DFT results

At the r²SCAN-D4//ωB97X-D3(BJ) level, an intermediate of the gas-phase ligand exchange Rh(cod)Cp + AlH3 → RhH(cod) + AlH2Cp (singlet, with both the old and the new bonds; cod: 1,5-cyclooctadiene) (remark: not checked against measurements) shows a relative enthalpy ΔH at 298 K (isolated reactants taken as zero) of -69.5 kJ mol⁻¹. According to PBE0-D3(BJ)//ωB97X-D3(BJ), the reactant complex of the gas-phase protolysis Cu(acac)2 + N2H4 → Cu(NH2NH)(acac) + Hacac (doublet; Hacac: acetylacetone (enol), acac: acetylacetonate) (remark: not checked against measurements) has a relative enthalpy ΔH at 298 K (isolated reactants taken as zero) of -41.9 kJ mol⁻¹. At the r²SCAN-D4//ωB97X-D3(BJ) level, the entrance-channel complex of the gas-phase MoCl5 + c-(NHSiH2NHSiH2) → Mo(NHSiH2NHSiH2Cl)Cl4 reaction (doublet; second reactant: a molecular model of a silazane ring of two Si; surface modeled: silicon nitride) (remark: not checked against measurements; a structure keeps a stray imaginary mode) shows a relative enthalpy ΔH at 298 K (isolated reactants taken as zero) of -82.9 kJ mol⁻¹. At the r²SCAN-D4//ωB97X-D3(BJ) level, the product complex of the gas-phase ligand exchange Ru(Me-amd)2(CO)2 + Si2H6 → RuH(Me-amd)(CO)2 + CH3NC(CH3)N(CH3)SiH2SiH3 (singlet; Me-amd: N,N'-dimethylacetamidinate) (remark: not checked against measurements) shows a relative enthalpy ΔH at 298 K (isolated reactants taken as zero) of -58.2 kJ mol⁻¹. According to ωB97M-V//ωB97X-D3(BJ), the reactant complex of the gas-phase reaction Hf(CH3O)3Cp + Si(OH)(CH3)(OSiH3)2 → Hf(OSi(CH3)(OSiH3)2)(CH3O)3 + CpH (singlet; second reactant: a molecular model of a silanol beside a methyl; surface modeled: a low-k organosilicate) (remark: not checked against measurements) has a relative enthalpy ΔH at 298 K (isolated reactants taken as zero) of -65.4 kJ mol⁻¹. According to r²SCAN-D4//ωB97X-D3(BJ), the pre-reaction complex of the gas-phase silylation NiCl2 + Si2H6 → Ni(SiH3)Cl + SiH3Cl (S = 1) (remark: not checked against measurements) has a relative enthalpy ΔH at 298 K (isolated reactants taken as zero) of -40.9 kJ mol⁻¹. At the PBE0-D3(BJ)//ωB97X-D3(BJ) level, the reactant complex of the gas-phase ligand exchange Al(CH3)2Cl + AlH(CH3)2 → AlH(CH3)Cl + Al(CH3)3 (singlet) (remark: not checked against measurements) shows a relative enthalpy ΔH at 298 K (isolated reactants taken as zero) of -143.3 kJ mol⁻¹. According to ωB97M-V//ωB97X-D3(BJ), a ligand-exchange intermediate for AlF3(g) + BH3(g) → AlHF2(g) + BH2F(g) (spin multiplicity 1, containing both the breaking and the forming bonds) (remark: not checked against measurements) has a relative enthalpy ΔH at 298 K (isolated reactants taken as zero) of -84.4 kJ mol⁻¹.